formula	symmetry	system	functional	remark	result
VRhBa₂O₆	No. 225	at the lattice parameters of Ba₂RhNbO₆	r²SCAN	-	mean distance to the nearest neighbour 2.139 Å; mean distance from the V site to its 6 nearest neighbours 1.935 Å
chalcopyrite cadmium silicon arsenide	-	under biaxial strain of +2% in the (100) plane, other dimensions fixed	HSE	-	mean distance to the nearest neighbour 2.467 Å; shortest distance from Cd to its first shell of neighbours 2.685 Å; longest distance from Cd to its first shell of neighbours 2.689 Å
3R-WS2	R3m	+4.5% shear strain between [1-100] and [11-20]	r2SCAN+D3(BJ)	-	mean distance to the nearest neighbour 2.387 Å; shortest distance from W to its first shell of neighbours 2.387 Å; longest distance from W to its first shell of neighbours 2.424 Å
ZnMg₄S₃Se₂	No. 160	under biaxial strain of +1% in the (0001) plane, other dimensions fixed	r²SCAN	-	mean distance to the nearest neighbour 2.455 Å; shortest distance from S to its first shell of neighbours 2.344 Å; longest distance from S to its first shell of neighbours 2.484 Å
AgSn2	Fm-3m	on the lattice of CuSn2	r²SCAN	-	mean distance to the nearest neighbour 2.783 Å; mean distance from the Ag site to its 8 nearest neighbours 2.783 Å
AuCuDy₂	No. 225	+3% [110]/[001] shear strain	GGA-PBEsol	-	mean distance to the nearest neighbour 2.983 Å; shortest distance from Au to its first shell of neighbours 2.990 Å; longest distance from Au to its first shell of neighbours 3.066 Å
MgCN₂ (magnesium cyanamide)	No. 166	uniaxial strain ∥ [112̄0]: -2.4%, transverse dimensions constant	HSE	-	mean distance to the nearest neighbour 1.458 Å; shortest distance from N to its first shell of neighbours 1.220 Å; longest distance from N to its first shell of neighbours 1.220 Å
Ni₂La	No. 227	at the lattice parameters of LaRh₂	r²SCAN	-	mean distance to the nearest neighbour 2.861 Å; mean distance from the Ni site to its 6 nearest neighbours 2.705 Å
GaLiC	No. 216	-	r²SCAN	doubtful: two programs disagree under PBEsol	mean distance to the nearest neighbour 2.144 Å; lattice constant a 4.951 Å; mean distance from the Ga site to its 4 nearest neighbours 2.144 Å
HfMnBr₆	No. 148	at the lattice parameters of MnPtBr₆	r²SCAN	-	mean distance to the nearest neighbour 2.598 Å; mean distance from the Hf site to its 6 nearest neighbours 2.592 Å
Al₅In₂N₄As₃	No. 8	at the lattice parameters of In₂Ga₅N₄As₃	r²SCAN	-	mean distance to the nearest neighbour 2.081 Å; mean distance from the Al site to its first shell of neighbours 1.991 Å
AgScS₂	No. 164	at the lattice parameters of ScAgSe₂	r²SCAN	-	mean distance to the nearest neighbour 2.737 Å; mean distance from the S site to its 6 nearest neighbours 2.800 Å
L12 NbRu3	Pm-3m	-2.4% biaxial strain in the (111) plane, other dimensions held	r²SCAN	-	mean distance to the nearest neighbour 2.672 Å; shortest distance from Nb to its first shell of neighbours 2.672 Å; longest distance from Nb to its first shell of neighbours 2.716 Å
ZnHg₂MgTe₄	No. 156	at the lattice parameters of CdHg₂ZnTe₄	r²SCAN	-	mean distance to the nearest neighbour 2.774 Å; mean distance from the Mg site to its 4 nearest neighbours 2.799 Å
MoW₂S₆	No. 8	under biaxial strain of +2.4% in the (001) plane, other dimensions fixed	r2SCAN+D3(BJ)	-	mean distance to the nearest neighbour 2.402 Å; shortest distance from S to its first shell of neighbours 2.393 Å; longest distance from S to its first shell of neighbours 2.421 Å
Ca₃SrGe₂O₈	No. 6	at the lattice parameters of SrCa₃Sn₂O₈	HSE	-	mean distance to the nearest neighbour 2.080 Å; mean distance from the Ge site to its 6 nearest neighbours 2.019 Å
MgCaRb₂As₂	No. 115	at the lattice parameters of K₂CaMgAs₂	r²SCAN	-	mean distance to the nearest neighbour 3.028 Å; mean distance from the Rb site to its 14 nearest neighbours 3.801 Å
Ga₄BP₅	No. 82	at the lattice parameters of Ga₄BAs₅	r²SCAN	-	mean distance to the nearest neighbour 2.261 Å; mean distance from the P site to its first shell of neighbours 2.261 Å
NbSe (niobium monoselenide)	No. 194	at the lattice parameters of NbS	r²SCAN	-	mean distance to the nearest neighbour 2.524 Å; mean distance from the Se site to its 6 nearest neighbours 2.524 Å
VP2	C2/m	on the lattice of WP2	r²SCAN	-	mean distance to the nearest neighbour 2.415 Å; mean distance from the V site to its 11 nearest neighbours 2.669 Å
CdZn₃SSe₂Te	No. 1	uniaxial strain ∥ [001]: +1.6%, transverse dimensions constant	r²SCAN	-	mean distance to the nearest neighbour 2.457 Å; shortest distance from Zn to its first shell of neighbours 2.366 Å; longest distance from Zn to its first shell of neighbours 2.628 Å
PtRhRuW	No. 47	at the lattice parameters of NbRuRhPt	GGA-PBEsol	-	mean distance to the nearest neighbour 2.708 Å; mean distance from the W site to its 12 nearest neighbours 2.738 Å
Li2YRhO4	P2/m	on the lattice of Li2ScRhO4	GGA-PBEsol	-	mean distance to the nearest neighbour 2.036 Å; mean distance from the Y site to its 6 nearest neighbours 2.195 Å
AuCuHgGeS4	I-4	on the lattice of AuCuHgSiS4	r²SCAN	-	mean distance to the nearest neighbour 2.308 Å; mean distance from the Ge site to its 4 nearest neighbours 2.236 Å
Sc₂TeSe₃	No. 115	at the lattice parameters of Y₂TeSe₃	GGA-PBEsol	-	mean distance to the nearest neighbour 2.840 Å; mean distance from the Sc site to its 9 nearest neighbours 3.054 Å
Pt5InP	P4/mmm	on the lattice of Pt5AlP	r²SCAN	-	mean distance to the nearest neighbour 2.506 Å; mean distance from the In site to its 12 nearest neighbours 2.800 Å
AuRaSeF	No. 129	at the lattice parameters of RaAuSF	r²SCAN	-	mean distance to the nearest neighbour 2.718 Å; mean distance from the Se site to its 4 nearest neighbours 2.747 Å
Ga₄LaCa	No. 44	-	r²SCAN	-	mean distance to the nearest neighbour 2.803 Å; lattice constant a 4.379 Å; lattice constant b 7.231 Å; lattice constant c 8.382 Å; mean distance from the Ga site to its first shell of neighbours 2.907 Å
Li3PS4	I-42m	on the lattice of Li3PSe4	r²SCAN	-	mean distance to the nearest neighbour 2.284 Å; mean distance from the S site to its 4 nearest neighbours 2.494 Å
SrPtGe3	I4mm	on the lattice of SrNiGe3	r²SCAN	-	mean distance to the nearest neighbour 2.596 Å; mean distance from the Pt site to its 5 nearest neighbours 2.449 Å
MoSi2-type PdTi₂	No. 139	uniaxial strain ∥ [100]: -2.25%, transverse dimensions constant	r²SCAN	-	mean distance to the nearest neighbour 2.714 Å; shortest distance from Pd to its first shell of neighbours 2.714 Å; longest distance from Pd to its first shell of neighbours 2.714 Å
SnIn₂MgAs₄	No. 121	under biaxial strain of +1.5% in the (001) plane, other dimensions fixed	HSE	-	mean distance to the nearest neighbour 2.648 Å; shortest distance from Mg to its first shell of neighbours 2.654 Å; longest distance from Mg to its first shell of neighbours 2.654 Å